First-principles data

Calculations on NbTi3Sb2P2 [P3m1] (uniaxial [0001] strain of -1.5%) with r2SCAN meta-GGA yield an electronic DOS in a window of about ±0.2 eV centered on the Fermi energy of 0.396 states/eV per atom, an energy difference ΔE with respect to the unstrained lattice of 1.723 meV atom⁻¹ and a σ (uniaxial, tension positive) of -2.054 GPa.

Calculations on GaIn2B2N5 [Cm] with MACE-MPA-0 (machine-learned potential) yield a ΔEf of -0.21 eV atom⁻¹.

Calculations on LaPt5Al2 [I4/mmm] with PET-OMat-S (machine-learned potential) yield a ΔEf of -0.99 eV atom⁻¹.

Calculations on rock-salt ScS [Fm-3m] (+1.2% uniaxial strain along [110]) with HSE06 hybrid DFT yield an electronic DOS in a window of about ±0.2 eV centered on the Fermi energy of 0.420 states/eV per atom, an average vF of 9.085 10⁵ m/s, an energy difference ΔE with respect to the unstrained lattice of 1.000 meV atom⁻¹ and a σ (uniaxial, tension positive) of 1.423 GPa.